First-principles data

| formula | symmetry | method | remark | magnetic moment per atom [μB per atom] |
|---|---|---|---|---|
| tetragonal Mn2CoCuSb2 | P4/nmm | r2SCAN | the magnetic order is undecided | 0.13 |
| rhombohedral CaPdF6 | R-3 | r²SCAN+rVV10 | - | 0.00 |
| Be3Mn4As2Te4 | P-4m2 | r²SCAN+rVV10 | - | 0.00 |
| tetragonal Cs2CuSb | P42/m | r2SCAN | - | 0.00 |
| monoclinic La2MnVO6 | C2/m | r²SCAN+U | the magnetic order is undecided | 0.00 |
| trigonal VBr2 | P-3m1 | r²SCAN+U+rVV10 | - | 0.00 |
| tetragonal Cs4Mn3F13 | P4/mmm | r2SCAN | - | 0.60 |
| monoclinic NaCaRh2In2 | P21/m | r2SCAN | - | 0.00 |